DFT results

r2SCAN+rVV10 predicts that an m-Hf0.5Zr0.5O2 (111) slab in vacuum (P21/c, 8 cation layers) (Hf and Zr in alternate planes, with 4 H2O taken up on each face per 49 Å² cell) (remark: not checked against measurements) has a surface stress f_xx (x along the 7.29 Å cell edge, tensile > 0) of 1.27 N/m, an in-plane surface stress normal to the 7.29 Å lattice vector (positive = tensile) of -0.58 N/m and a surface shear stress magnitude along the 7.29 Å cell vector of 0.34 N/m.